BaB₂C₂ [P4/mbm] | r²SCAN | mean Bader basin volume V_Bader of Ba: 24.4 Å³ | mean Bader basin volume V_Bader of B: 3.7 Å³ | mean Bader basin volume V_Bader of C: 17.4 Å³
Ag₄GeP₁₀ [R3m] | r²SCAN | mean Bader basin volume V_Bader of Ag: 20.3 Å³ | mean Bader basin volume V_Bader of Ge: 19.5 Å³ | mean Bader basin volume V_Bader of P: 19.5 Å³
Pd₂Ni₂Ti₂ZrAs₄ [Pm] | r²SCAN | mean Bader basin volume V_Bader of Zr: 13.3 Å³ | mean Bader basin volume V_Bader of Ti: 10.6 Å³ | mean Bader basin volume V_Bader of Ni: 12.4 Å³ | mean Bader basin volume V_Bader of Pd: 18.2 Å³ | mean Bader basin volume V_Bader of As: 20.4 Å³
Pd₄AuAl intermetallic [C2/m] | r²SCAN | mean Bader basin volume V_Bader of Pd: 16.5 Å³ | mean Bader basin volume V_Bader of Au: 17.8 Å³ | mean Bader basin volume V_Bader of Al: 6.7 Å³
C₂H₃CuN₄S [P2₁/c] | r2SCAN+rVV10 | mean Bader basin volume V_Bader of Cu: 13.5 Å³ | mean Bader basin volume V_Bader of C: 8.4 Å³ | mean Bader basin volume V_Bader of N: 11.6 Å³ | mean Bader basin volume V_Bader of H: 6.0 Å³ | mean Bader basin volume V_Bader of S: 21.7 Å³
potassium lithium titanium sulfide KLiTiS₃ [C2/c] | r²SCAN | mean Bader basin volume V_Bader of K: 21.0 Å³ | mean Bader basin volume V_Bader of Li: 3.7 Å³ | mean Bader basin volume V_Bader of Ti: 9.6 Å³ | mean Bader basin volume V_Bader of S: 32.8 Å³
sodium zirconium selenide Na₂ZrSe₃ [C2/m] | r²SCAN | mean Bader basin volume V_Bader of Na: 9.4 Å³ | mean Bader basin volume V_Bader of Zr: 13.6 Å³ | mean Bader basin volume V_Bader of Se: 37.1 Å³
cerium cobalt phosphide CeCo₅P₃ [Pnma] | r²SCAN | mean Bader basin volume V_Bader of Ce: 16.8 Å³ | mean Bader basin volume V_Bader of Co: 10.5 Å³ | mean Bader basin volume V_Bader of P: 14.0 Å³